[r2SCAN] Au2Al (I41/amd), (001) surface, 5.7 Å film: workfunction = 4.82 eV
[HSE06] TiTaMo4 (Cmmm, no. 65), neutral Ta(Ti) center, 36-site supercell, all Δμ = 0 relative to the elemental phases (remark: doubtful: it includes the strain energy of another functional's geometry): defect formation energy = -0.19 eV
[HSE06] beta-Nb2C, B(C) center (site 1 of 2), x_B = 4.17%: mean density of states in a window of roughly ±0.4 eV centred on E_F = 0.345 states/eV per atom
[r2SCAN] Ga2B4As3Sb3 (P3m1, no. 156): calculated largest energy gap near the Fermi level = 0.370 eV, calculated HOMO-LUMO gap = 0.370 eV